Simulation summary

* m-hafnium oxide, silicon–silicon defect pair (SiHf–SiHf), overall spin moment 1 μB when the defect charge is -1, 0 μB when it is -2: HSE06 (remark: one charge is never the lowest (negative U); the host also self-traps holes; such energies were too low in their lab check) vertical emission energy for recombination of a valence band hole with the defect in charge state -2 3.43 eV
* silicon (Si), aluminum–platinum defect pair (AlSi–PtSi), overall spin moment 1 μB when the defect charge is 0, 0 μB when it is -1: DD-r2SCAN (remark: the spin is unsure; such values missed their lab check) vertical emission energy for recombination of a conduction band electron with the defect in charge state 0 0.34 eV, vertical absorption energy for exciting an electron from the defect at charge -1 to the conduction band 0.64 eV, vertical emission energy for recombination of a valence band hole with the defect in charge state -1 0.51 eV, vertical optical ionization energy, hole to the valence band, initial charge state 0 0.81 eV
* beta-silicon nitride, boron–silicon defect pair (BSi–SiN), N site with 3 Si ligands, mean bond length 1.73 Å, net spin moment 0 μB when the charge is +2 and 1 μB when it is +1: DD-r2SCAN (remark: such values missed their lab check) vertical emission energy for recombination of a conduction band electron with the defect in charge state +2 3.28 eV, vertical absorption energy for exciting an electron from the defect at charge +1 to the conduction band 6.26 eV, vertical emission energy for recombination of a valence band hole with the defect in charge state +1 0.69 eV, vertical optical ionization energy, hole to the valence band, initial charge state +2 3.67 eV
* aluminum nitride (AlN), palladium on the aluminum site (PdAl), overall spin moment 2 μB when the defect charge is -1, 1 μB when it is -2: r2SCAN (remark: such energies were too low in their lab check) vertical emission energy for recombination of a conduction band electron with the defect in charge state -1 1.23 eV, vertical absorption energy for exciting an electron from the defect at charge -2 to the conduction band 2.50 eV, vertical emission energy for recombination of a valence band hole with the defect in charge state -2 2.40 eV, vertical optical ionization energy, hole to the valence band, initial charge state -1 3.67 eV
* monoclinic zirconia (P2_1/c, No. 14), antimony on the zirconium site (SbZr), overall spin moment 0 μB when the defect charge is +1, 1 μB when it is 0: DD-r2SCAN (remark: one charge is never the lowest (negative U); such values missed their lab check) vertical emission energy for recombination of a conduction band electron with the defect in charge state +1 0.50 eV, vertical absorption energy for exciting an electron from the defect at charge 0 to the conduction band 3.56 eV